{"formula": "triclinic C₁₂H₁₆N₂O₄", "sg": "P1̄, triclinic", "xc": "r²SCAN+rVV10", "nearest neighbours (H–N) [Å]": 1.02, "nearest neighbours (C–H) [Å]": 1.08, "nearest neighbours (O–N) [Å]": 1.24, "nearest neighbours (C–N) [Å]": 1.35, "nearest neighbours (C–O) [Å]": 1.37}